{"formula": "the aqueous oxidation of the Si-Si bond of Si(OH)3-SiH2F (a cluster model of silicon) by peracetic acid", "case": "3 further explicit waters, etchant at 1 mol/L, multistep oxidation", "xc": "B3LYP-D4/C-PCM", "remark": "this method missed its lab check; a lower path may exist", "free-energy increase ΔG at 25 °C between the two states identified by ωB97M-V as setting the barrier [kJ mol⁻¹]": 44.3}
{"formula": "reaction of aqueous HF2⁻ with Si(SiH3)3-Br (a cluster model of Si after halogen etching) that breaks the Si-Br bond", "case": "no further explicit waters, etchant at 1 mol/L, associative path", "xc": "B3LYP-D4/C-PCM", "remark": "this method missed its lab check; rough, as its top isn't a saddle; with so few waters the barrier may be far off", "free-energy increase ΔG at 25 °C between the two states identified by ωB97M-V as setting the barrier [kJ mol⁻¹]": 32.7}
{"formula": "aqueous oxidation of the Ge-Si bond of GeH2-Si on an edge of a ten-atom cage cut from silicon and capped with H, as on a (100) face, with Si elsewhere (a cluster model of SiGe) by peracetic acid", "case": "3 extra explicit H2O, [etchant] = 1 M, multistep oxidation pathway", "xc": "B3LYP-D4/C-PCM", "remark": "this method missed its lab check; ωB97M-V's barriers for Ge and SiGe are far above those from measured etch rates", "free-energy increase ΔG at 25 °C between the two states identified by ωB97M-V as setting the barrier [kJ mol⁻¹]": 114.0}
{"formula": "Ga–N bond cleavage in Ga(OH)F(H2O)-NHGa(OH)2(H2O) (a cluster model of GaN) by F⁻ in aqueous solution", "case": "3 additional explicit waters, etchant concentration 1 mol/L, via initial coordination of the entering group to the metal", "xc": "B3LYP-D4/C-PCM", "remark": "this method missed its lab check; the metal has fewer neighbors than in many solids, so may react far more easily than its film; the metal may hold too few waters; ωB97M-V's barriers on metals are below measured ones; forms with a further bridge, which can be much lower, were left out", "free-energy increase ΔG at 25 °C between the two states identified by ωB97M-V as setting the barrier [kJ mol⁻¹]": 54.6}
{"formula": "Si–N bond cleavage by H3PO4 at SiF2-NH in the SiF2NH(SiH2NH) ring (silicon nitride cluster model) in aqueous solution", "case": "microsolvated by 3 extra waters, 1 mol/L etchant, associative route", "xc": "B3LYP-D4/C-PCM", "remark": "this method missed its lab check; ωB97M-V's Si-N barriers are far below those from measured etch rates", "free-energy increase ΔG at 25 °C between the two states identified by ωB97M-V as setting the barrier [kJ mol⁻¹]": 36.9}
{"formula": "Si–Si bond rupture in aqueous medium with OH⁻ as the etching species (silicon represented by the cluster Si(SiH3)(OH)2–SiH3)", "case": "microsolvated by 4 extra waters, 1 mol/L etchant, associative route", "xc": "B3LYP-D4/C-PCM", "remark": "this method missed its lab check", "free-energy increase ΔG at 25 °C between the two states identified by ωB97M-V as setting the barrier [kJ mol⁻¹]": 68.4}
{"formula": "the aqueous cleavage of the Mo-O bond of MoO2(OH)-OMoO2OH (a cluster model of MoO3) by HF2⁻", "case": "no further explicit waters, etchant at 1 mol/L, a path on which the metal first binds the new group", "xc": "B3LYP-D4/C-PCM", "remark": "this method missed its lab check; another path, with a much lower barrier, may be taken instead; the metal has fewer neighbors than in many solids, so may react far more easily than its film; the metal may hold too few waters; with so few waters the barrier may be far off; ωB97M-V's barriers on metals are below measured ones; forms with a further bridge, which can be much lower, were left out", "free-energy increase ΔG at 25 °C between the two states identified by ωB97M-V as setting the barrier [kJ mol⁻¹]": 19.7}
{"formula": "Sn-O bond scission by aqueous HF2⁻ in SnF3-OSi(OH)3 (a model cluster for Sn silicate)", "case": "3 additional explicit waters, etchant concentration 1 mol/L, via initial coordination of the entering group to the metal", "xc": "B3LYP-D4/C-PCM", "remark": "this method missed its lab check; the metal has fewer neighbors than in many solids, so may react far more easily than its film; the metal may hold too few waters; ωB97M-V's barriers on metals are below measured ones; forms with a further bridge, which can be much lower, were left out", "free-energy increase ΔG at 25 °C between the two states identified by ωB97M-V as setting the barrier [kJ mol⁻¹]": 51.8}
{"formula": "OH⁻-mediated In–As bond scission in the InAs model cluster In(OH)2(H2O)-AsH2 in water", "case": "2 extra explicit H2O, [etchant] = 1 M, hydrolysis pathway", "xc": "B3LYP-D4/C-PCM", "remark": "this method missed its lab check; the metal has fewer neighbors than in many solids, so may react far more easily than its film; the metal may hold too few waters; ωB97M-V's barriers on metals are below measured ones", "free-energy increase ΔG at 25 °C between the two states identified by ωB97M-V as setting the barrier [kJ mol⁻¹]": 130.3}
{"formula": "wet-chemical oxidation of the Ge-Si bond in SiGe (GeH2(OH)-SiH3 cluster) by F⁻-containing aqueous H2O2", "case": "microsolvated by 3 additional waters, 1 M etchant with its components preassociated, oxidation via a stepwise route", "xc": "B3LYP-D4/C-PCM", "remark": "this method missed its lab check; ωB97M-V's barriers for Ge and SiGe are far above those from measured etch rates", "free-energy increase ΔG at 25 °C between the two states identified by ωB97M-V as setting the barrier [kJ mol⁻¹]": 74.5}